Calculated properties

NiAu (P4/nmm), (101) surface, film 10.4 angstroms in thickness | EAM (force field) | surface formation energy: 1.34 J/m^2
In<sub>6</sub>GaP<sub>4</sub>As<sub>3</sub> (Cm), neutral antisite As on the In sublattice (As<sub>In</sub>) (site 5 of 6), 42-site supercell | DFT (LDA) | cell spin magnetic moment: 0.099 Bohr magnetons | largest local spin magnetic moment μ<sub>spin</sub>: 0.029 Bohr magnetons
Au<sub>5</sub>Ag<sub>2</sub>In<sub>3</sub> (C2/c) | DFT-r2SCAN | lattice parameter a: 10.01 Å | lattice parameter b: 15.17 Å | unit-cell parameter c: 5.163 Å | density: 13.12 g cm⁻³ | avg. NN distance r<sub>NN</sub>: 2.817 Å | β (conventional cell): 94.04 deg
Co<sub>3</sub>PtPd (R3m), neutral antisite Pd on the Pt sublattice (Pd<sub>Pt</sub>), 35-site supercell | DFT-PBEsol | DOS within ~0.4 eV of E<sub>F</sub>: 1.067 states/eV per atom | spin polarization ratio near the Fermi energy: -63.02 % | cell spin magnetic moment: 41.45 Bohr magnetons | largest local spin magnetic moment μ<sub>spin</sub>: 1.917 Bohr magnetons